| crystal | space group | case | method | V/N [Å³/atom] |
|---|---|---|---|---|
| rhombohedral Co₄GeSi₃ | R3, No. 146 | under 4.5 GPa pressure | GFN1-xTB (tight binding) | 11.3 |
| orthorhombic SnHf₂SiO₈ | Immm, No. 71 | - | GGA-PBEsol | 11.1 |
| monoclinic manganese(II) iodide | C2/m, No. 12 | +1.6% [010] uniaxial strain | rev-vdW-DF2 | 32.9 |
| orthorhombic SiGe₃O₈ | Immm, No. 71 | (001) biaxial strain, ε = +3% | PBE+D3(BJ) | 9.8 |